B diffusion along the coincident-site Mo(110)/TiN(111) heterointerface (Ti-terminated TiN), matched at 14:13 surface cells, rotated by 0.8°, TiN strained by 0.2% and -2.7%
functional: RPBE
remark: the same calculation in r2SCAN missed its lab check; an idealized interface
segregation energy relative to the most stable site in bulk Mo (negative = favourable): -1.73 eV

Hf(CpH)(NH2) adsorbed on Hf/N-terminated HfN(100)
functional: rev-vdW-DF2
q_Bader(ads): -0.39 e
adsorbate-induced work function change, one adsorbate per 1.03 nm²: 0.46 eV
wavenumber of the stiffest harmonic adsorbate mode: 3403 cm^-1

gas-phase dissociative ionization of Co(CO)(NO)(thf) forming the Co(CO)(NO)⁺ ion and neutral tetrahydrofuran plus 2 e⁻, thf: tetrahydrofuran
functional: r²SCAN-D4//ωB97X-D3(BJ)
remark: not checked against measurements
minimum energy thermochemically required for the reaction at 0 K: 9.01 eV

clean GaAs(001) β2(2×4), reaction AsH2C(CH3)3(g) → AsHC(CH3)3* + H* (dissociative adsorption) at the two atoms of one dimer (bare As and bare As), the dimer is a top one, 2.55 nm² cell
functional: r²SCAN+rVV10
remark: this method missed its lab check on barriers; a higher saddle may lie on the way; the adsorbed state is at another site
forward reaction barrier from the adsorbed state: 2.79 eV

monoclinic HfO2 (space group P21/c), Al on Hf's site next to W on Hf's site, charge 0, spin 1/2, about C1 symmetry
functional: PBEsol on HSE06 geometries
combined contribution of all aluminum atoms to the net spin magnetisation: 0.00 electrons
combined contribution of all hafnium atoms to the net spin magnetisation: 0.07 electrons
combined contribution of all oxygen atoms to the net spin magnetisation: 0.26 electrons
combined contribution of all tungsten atoms to the net spin magnetisation: 0.67 electrons

initially bare Rh(100), after adsorbing 10.5 F per nm², reaction F(g) → F(surface), 1.15 nm² cell
functional: RPBE//r²SCAN+rVV10
remark: r2SCAN+rVV10 missed its lab check
mean energy change of the reaction on going from zero to this coverage: -3.24 eV

AlH₃I on the Al-terminated (110) surface of D0₂₃ ZrAl₃
functional: RPBE//rev-vdW-DF2
remark: the same calculation in rev-vdW-DF2 missed its lab check
E_form (ref. Al(s), HI(g), H₂(g)): -1.80 eV

(Li, Hf) co-doped layered hexagonal GaN with 2.08% Li and 4.17% Hf on the cation sites, layers held flat, stress-free, one quasi-random Ga45Hf2LiN48 cell
functional: r²SCAN+rVV10
mean net Bader charge of Ga: 1.70 e
mean net Bader charge of Hf: 2.38 e
mean net Bader charge of Li: 0.88 e
mean net Bader charge of N: -1.71 e